compound; space group; case; theory; remark; result
FeRh2In3; P4/mmm; -; PET-OMat-S (machine-learned potential); "not the ground state; without LO-TO splitting"; highest phonon wavenumber at q = 0 (without LO–TO splitting) 192 1/cm
Al4AsSb3; Pc; -; HSE06; -; cell volume per atom 27.6 A^3/atom
trigonal Zr2TiCN2; P3m1; -; HSE06; -; DOS within ~0.2 eV of EF 0.240 states/eV per atom
tetragonal LiAgMoO4; I-4; -; PBEsol; -; low-frequency dielectric constant 6.4
monoclinic Sr2Ir2Al7Cd; P2/m; -; MS-B86bl; -; DOS within ~0.4 eV of EF 0.363 states/eV per atom
orthorhombic Ga2Sn4BiAs; Aem2; (001) biaxial strain, ε∥ = +3.6%, ε⊥ = 0; r2SCAN; -; "mean nearest-neighbour distance 2.758 Å; smallest first-neighbour distance of gallium 2.697 Å; maximum distance from Ga to its first-shell neighbors 2.755 Å"
trigonal Nb2Co8NiGa; P3m1; -; TM; -; "DOS within ~0.4 eV of EF 1.230 states/eV per atom; spin polarisation near the Fermi level -29.02 %; largest atomic spin magnetic moment 1.571 Bohr magnetons"
tetragonal CdHfN2; I4_1/amd; keeping the MgHfN2 lattice; AM05; -; theoretical lowest direct band-gap energy E_dir 1.966 eV